1. amorphous Ge40Sb9Te51: r²SCAN+rVV10 (remark: a learned potential made the glass) phonon heat capacity C_v(100 K) in the harmonic approximation 0.189 J/(g K), phonon heat capacity C_v(150 K) in the harmonic approximation 0.213 J/(g K), phonon heat capacity C_v(200 K) in the harmonic approximation 0.223 J/(g K), phonon heat capacity C_v(250 K) in the harmonic approximation 0.228 J/(g K), phonon heat capacity C_v(300 K) in the harmonic approximation 0.231 J/(g K), phonon heat capacity C_v(400 K) in the harmonic approximation 0.233 J/(g K)
2. melt-quenched amorphous Ge0.14Te0.78Se0.08: r²SCAN+rVV10 (remark: a learned potential made the glass) phonon heat capacity C_v(500 K) in the harmonic approximation 0.213 J/(g K), phonon heat capacity C_v(600 K) in the harmonic approximation 0.213 J/(g K)
3. melt-quenched amorphous Ti0.78Zr0.22O2: r²SCAN+rVV10 (remark: a learned potential made the glass) phonon heat capacity C_v(500 K) in the harmonic approximation 0.737 J/(g K), phonon heat capacity C_v(600 K) in the harmonic approximation 0.764 J/(g K)
4. amorphous Ni50B30Ta20: r²SCAN (remark: a learned potential made the glass) phonon heat capacity C_v(100 K) in the harmonic approximation 0.159 J/(g K), phonon heat capacity C_v(150 K) in the harmonic approximation 0.218 J/(g K), phonon heat capacity C_v(200 K) in the harmonic approximation 0.258 J/(g K), phonon heat capacity C_v(250 K) in the harmonic approximation 0.284 J/(g K), phonon heat capacity C_v(300 K) in the harmonic approximation 0.302 J/(g K), phonon heat capacity C_v(400 K) in the harmonic approximation 0.325 J/(g K)